Computed values

According to SevenNet-0 (machine-learned potential), SrMg$_{2}$F$_{6}$ (#12) (remark: without LO-TO splitting) has a highest zone-center phonon of 458 cm-1.

At the EAM (force field) level, Mg$_{4}$Co (#72) (remark: doubtful: it relaxed to a cell whose proportions differ from the given one's by over 8%; without LO-TO splitting) shows a highest zone-center phonon of 288 cm-1.

At the PET-MAD-S 1.6 (machine-learned potential) level, ordered LaLiSi$_{0.25}$Ge$_{0.75}$ (#5) (remark: without LO-TO splitting) shows a highest zone-center phonon of 470 cm-1.

At the MACE-MPA-0 (machine-learned potential) level, CoPtPd$_{6}$Si$_{8}$ (#6) (remark: without LO-TO splitting) shows a highest zone-center phonon of 352 cm-1.

At the DFT-PBEsol level, CaMnAsH (#129) (remark: without LO-TO splitting) shows a highest zone-center phonon of 1026 cm-1.

At the LDA+SOC level, TaPd (#221) (remark: without LO-TO splitting) shows a highest zone-center phonon of 95 cm-1.

At the AM05 level, ordered NaIn$_{0.5}$Al$_{0.5}$Se$_{2}$ (#82) (remark: without LO-TO splitting) shows a highest zone-center phonon of 365 cm-1.

At the DFT-PBEsol level, VNi$_{7}$ (#187) (remark: without LO-TO splitting) shows a highest zone-center phonon of 307 cm-1.

According to PET-MAD-S 1.6 (machine-learned potential), Mo$_{2}$WAl (#123) (remark: without LO-TO splitting) has a highest zone-center phonon of 317 cm-1.

At the PET-OMat-S (machine-learned potential) level, BaSr$_{2}$Cu$_{4}$ (#71) (remark: without LO-TO splitting) shows a highest zone-center phonon of 151 cm-1.

According to MACE-MPA-0 (machine-learned potential), YPd$_{5}$Te (#123) (remark: without LO-TO splitting) has a highest zone-center phonon of 171 cm-1.

According to MACE-MPA-0 (machine-learned potential), PbCuPt$_{2}$O$_{6}$ (#65) (remark: without LO-TO splitting) has a highest zone-center phonon of 540 cm-1.

According to PET-OMat-S+D3(BJ) (machine-learned potential), ordered Rb$_{0.5}$K$_{0.5}$Br$_{0.5}$I$_{0.5}$ (#123) (remark: without LO-TO splitting) has a highest zone-center phonon of 117 cm-1.

According to DFT-PBEsol, La$_{2}$FeGaC (#123) (remark: without LO-TO splitting) has a highest zone-center phonon of 697 cm-1.

At the MACE-MPA-0 (machine-learned potential) level, MnIrBi$_{3}$ (#65) (remark: doubtful: it relaxed to a cell whose proportions differ from the given one's by over 8%; without LO-TO splitting) shows a highest zone-center phonon of 228 cm-1.

At the HSE06+D3(BJ) level, Ca$_{6}$SO$_{2}$F$_{6}$ (#162) (remark: without LO-TO splitting) shows a highest zone-center phonon of 415 cm-1.

According to MACE-MPA-0 (machine-learned potential), Mo$_{4}$NbN$_{4}$ (#87) (remark: without LO-TO splitting) has a highest zone-center phonon of 483 cm-1.

According to SevenNet-l3i5 (machine-learned potential), MgInH$_{5}$ (#71) (remark: without LO-TO splitting) has a highest zone-center phonon of 1902 cm-1.

According to DFT-PBEsol, ordered In$_{0.5}$Sc$_{0.5}$N (#164) (remark: without LO-TO splitting) has a highest zone-center phonon of 558 cm-1.

According to MEAM (force field), MnFe$_{2}$ (#63) (remark: without LO-TO splitting) has a highest zone-center phonon of 250 cm-1.

According to PET-OMat-S (machine-learned potential), NbGa$_{12}$ (#204) (remark: without LO-TO splitting) has a highest zone-center phonon of 189 cm-1.

At the EAM (force field) level, Ti3Cu (Pm-3m) (remark: without LO-TO splitting) shows a highest zone-center phonon of 299 cm-1.

According to r2SCAN+D3(BJ), HfSnSe4 (P-3m1) (+2% biaxial strain in the (0001) plane) (remark: without LO-TO splitting) has a highest zone-center phonon of 254 cm-1.

At the MACE-MPA-0 (machine-learned potential) level, Ba$_{2}$IrO$_{6}$ (#225) (remark: without LO-TO splitting) shows a highest zone-center phonon of 688 cm-1.